DFT results

crystal	symmetry	system	functional	remark	surface energy γ [J/m²]
Li2SiO3	C2/m	(131) surface	r²SCAN	-	0.9
triclinic Li3MoO5H (1-11) surface	P-1, No. 2	-	r²SCAN	-	0.5
Mn4NiPt3	I4/mmm	(112) surface	r²SCAN	-	2.1
trigonal Cs3BI6 (10-10) surface	P3, No. 143	-	r²SCAN	perhaps lowered by a distortion	0.1
B2 RuV (210) surface	-	-	r²SCAN	-	2.8
hexagonal BaCO3 (21-31) surface	P-62m, No. 189	-	r²SCAN	perhaps lowered by a distortion	0.0
cubic AlOsReTa (111) surface	F-43m, No. 216	-	r²SCAN	-	3.2
orthorhombic ZnBa2As2 (210) surface	Ibam, No. 72	-	r²SCAN	-	0.5
AlVO4	F-43m	(110) surface	r²SCAN	-	0.8
rhombohedral MoAl6O12 (11-23) surface	R-3, No. 148	-	r²SCAN	-	1.8
Cr3NiSi4	R3	(11-20) surface	r²SCAN	-	1.9
tetragonal BeHg3Se4 (110) surface	I-42m, No. 121	-	r2SCAN+rVV10	-	0.4